DFT results

Q: What does HISS+SOC give for a (100)-cut slab of strontium palladium silicide SrPd2Si2 (approximately 8 Å thick)?
A: The DOS near E_F (about ±0.2 eV) is 0.443 states/eV per atom.